Calculated properties

DFT (r2SCAN) run on ordered AlSe0.5S0.5, 2D sheet (remark: doubtful) finished: hole eff. mass (directional harmonic avg.) = 2.888 m_0
DFT-PBE run on Li4NaAg3S4 (P-43m) finished: hole eff. mass (directional harmonic avg.) = 0.486 m_0, Hill shear modulus = 16.90 GPa, Young's modulus E in the Hill approximation = 45.25 GPa, maximum phonon frequency at Γ (simulation cell) = 317.8 1/cm, mixing energy relative to LiAgS and LiNaS in the F-43m structure = 2.081 meV/atom
PBE+D3 run on ordered InSe0.5S0.5 (Pm) finished: hole eff. mass (directional harmonic avg.) = 0.206 m_0
DFT (r2SCAN) run on ZnInAlO4 (Imma) finished: hole eff. mass (directional harmonic avg.) = 1.552 m_0
PBE+D3 run on β-PbO (Pbcm), sheet, 2 layers finished: hole eff. mass (directional harmonic avg.) = 1.710 m_0
DFT-PBEsol run on Ba3SrF8 (Pm-3m) finished: hole eff. mass (directional harmonic avg.) = 3.145 m_0, Hill shear modulus = 27.67 GPa, Young's modulus E in the Hill approximation = 72.70 GPa, maximum phonon frequency at Γ (simulation cell) = 330.3 1/cm, mixing energy relative to BaF2 and SrF2 in the Fm-3m structure = 9.416 meV/atom, ν_VRH = 0.314
DFT (r2SCAN) run on Ga5AlSbAs5 (P2) finished: hole eff. mass (directional harmonic avg.) = 0.146 m_0, mixing energy relative to Ga5AlSb6 and Ga5AlAs6 in the C222 structure = 13.74 meV/atom
DFT (LDA) run on BiSbSe2Te (P2/m), 2D sheet, 1 layer thick (remark: doubtful) finished: hole eff. mass (directional harmonic avg.) = 0.428 m_0
DFT-PBE run on Hf4As2O4BrCl (P1) finished: hole eff. mass (directional harmonic avg.) = 0.627 m_0, mixing energy relative to Hf2AsO2Cl and Hf2AsO2Br in the P21 structure = 1.063 meV/atom
WC run on Sc3GaBAl3N8 (Pm) finished: hole eff. mass (directional harmonic avg.) = 1.602 m_0
LAK run on InGa5AsSb5 (Cm) finished: hole eff. mass (directional harmonic avg.) = 0.071 m_0
DFT-PBEsol run on Sr4Sc2TaNbO12 (I4/mmm) (remark: doubtful) finished: hole eff. mass (directional harmonic avg.) = 1.531 m_0
GLLB-SC run on scandium trichloride (R-3), 2D sheet, 1 layer thick (remark: doubtful) finished: hole eff. mass (directional harmonic avg.) = 0.972 m_0
PBE+D3(BJ) run on MoSeTe (Pmma) finished: hole eff. mass (directional harmonic avg.) = 1.541 m_0
DFT (r2SCAN) run on In3PAs2 (Imm2) finished: hole eff. mass (directional harmonic avg.) = 0.103 m_0
GLLB-SC run on rock-salt BaTe (Fm-3m) finished: hole eff. mass (directional harmonic avg.) = 0.431 m_0
DFT-PBEsol run on YScNb2O8 (P2) finished: hole eff. mass (directional harmonic avg.) = 2.401 m_0
r2SCAN+rVV10 run on Sc2InGaO6 (R3) (remark: doubtful) finished: hole eff. mass (directional harmonic avg.) = 2.022 m_0
DFT-PBE run on Cu3NbSeS3 (R3m) finished: hole eff. mass (directional harmonic avg.) = 0.762 m_0, Hill shear modulus = 24.68 GPa, Young's modulus E in the Hill approximation = 60.89 GPa, maximum phonon frequency at Γ (simulation cell) = 415.1 1/cm, mixing energy relative to Cu3NbS4 and Cu3NbSe4 in the P-43m structure = -2.491 meV/atom, ν_VRH = 0.233
DFT-PBEsol run on zinc silicon nitride (R3m) finished: hole eff. mass (directional harmonic avg.) = 0.582 m_0, Hill shear modulus = 92.98 GPa, Young's modulus E in the Hill approximation = 239.3 GPa, stiffness matrix element C11 = 336.9 GPa, stiffness matrix element C12 = 123.5 GPa
rev-vdW-DF2 run on α-GeSe (Pnma), sheet, 3 layers (remark: doubtful) finished: hole eff. mass (directional harmonic avg.) = 0.235 m_0
PBEsol+D3 run on Al3AsPSb (C222_1) finished: hole eff. mass (directional harmonic avg.) = 0.243 m_0
DFT-PBE run on La4Sc3InO12 (P-1) (remark: doubtful) finished: hole eff. mass (directional harmonic avg.) = 1.504 m_0
LDA+SOC run on BiSbSTe2 (R3m), sheet, 1 layer finished: hole eff. mass (directional harmonic avg.) = 0.238 m_0
DFT (LDA) run on SnHfO3 (R-3), 2D sheet, 1 layer thick finished: hole eff. mass (directional harmonic avg.) = 1.401 m_0
DFT (r2SCAN) run on ordered AlP0.5As0.5 (R3m) finished: hole eff. mass (directional harmonic avg.) = 0.307 m_0
DFT (LDA) run on InAlO3 (Cm) (remark: doubtful) finished: hole eff. mass (directional harmonic avg.) = 2.899 m_0
DFT-PBE run on Cd2Mg3ZnO6 (Cm) (remark: doubtful) finished: hole eff. mass (directional harmonic avg.) = 2.373 m_0
DFT (LDA) run on MgZn3Ge4O12 (C2) (remark: doubtful) finished: hole eff. mass (directional harmonic avg.) = 2.362 m_0
DFT-PBE run on Ca4Ti2SiGeO12 (I4/mmm) (remark: doubtful) finished: hole eff. mass (directional harmonic avg.) = 1.087 m_0
DFT-PBE run on Al6Sb2PAs3 (Cm) finished: hole eff. mass (directional harmonic avg.) = 0.240 m_0, mixing energy relative to Al2PAs and Al2SbAs in the R3m structure = 0.641 meV/atom
LDA+U run on SnGeTi2O8 (P3) finished: hole eff. mass (directional harmonic avg.) = 2.815 m_0